Calculated properties

Formula  Symmetry  System  Method  Remark  net spin moment [μ_B/atom]
MnSi2  I4/mmm  (001) surface, 11.0 Å film  BLYP+SOC  -  0.12
CuC4N2H4Cl2  C2/m  sheet, 2 layers  HISS  -  0.08
Ni6PdFe3 (100)  P21/m  12.6 Å film  r2SCAN  -  1.39
NaLiMnI4  I-4  -  r2SCAN+rVV10  -  0.71
CoSb2O3Br2  P-1  free-standing 2D crystal, 1 layer  vdW-DF2  not the ground state  0.38
ordered MnAl2.5Ga0.5  Cmmm  -  r2SCAN  -  0.49
Sc2FeC2  C2/m  (001) surface, 10.8 Å film  HSE06  -  0.43
Ti5Zn4Al  P4/mmm  -  PBEsol  -  0.00
Fe4YSi2  P42/mnm  -  HISS  -  1.48
half-Heusler BiPdHo (110)  -  4.7 Å film  r2SCAN  -  1.27
Fe2Yb (10-10)  P63/mmc  4.3 Å film  PBEsol  doubtful  1.62
Pt6MnTa  P4/mmm  -  BEEF-vdW  -  0.60
CoNiCu3  R3m  (11-20) surface, 5.0 Å film  PBEsol  -  0.43
GaNiO3 (001)  R-3  8.8 Å film  PBEsol  -  0.20
FeLaF6  Fm-3m  -  r2SCAN  -  0.62
Y2MnGa3  P63/mmc  (10-10) surface, 14.3 Å film  HSE06  -  0.64
B2 TlSm (110)  -  5.5 Å film  r2SCAN  -  3.08
VAl2O5 (010)  Cmcm  9.3 Å film  HSE06  -  0.12
SnEuF7 (100)  P21  11.8 Å film  PBEsol  -  0.67
Cu2NiCo2 (10-11)  R-3m  8.5 Å film  r2SCAN  -  0.89
NiCuSrF6 (100)  C2  5.4 Å film  r2SCAN  doubtful: two programs disagree under PBEsol  0.33
FeCr2  Fmmm  -  r2SCAN  doubtful: the cells may be in different spin or electronic states, so their differences needn't come from the stated change  0.71
AgCo2Ru (11-20)  P3m1  3.9 Å film  HSE06  -  1.47
VHf2Te6  C2/m  -  PBEsol  -  0.18
FeMoV2  Pmma  -  PBEsol  -  0.07
FeMo2Ta3 (101)  P4/mmm  9.0 Å film  HISS  -  0.33
FeMnBaP2  -  film, in (100) orientation,, about 8 Å thick  PBEsol  -  0.63
MnMgRbCsF6  Pmmm  -  rSCAN  -  0.50
Pt7Ni2  P-31m  (11-20) surface, 4.7 Å film  HSE06  -  0.45
VO2 (100)  P-1  4.6 Å film  r2SCAN  -  0.33
VBaF6  R-3m  -  r2SCAN+rVV10  -  0.12
Al2Fe5 (0001)  R-3m  11.6 Å film  r2SCAN  -  1.71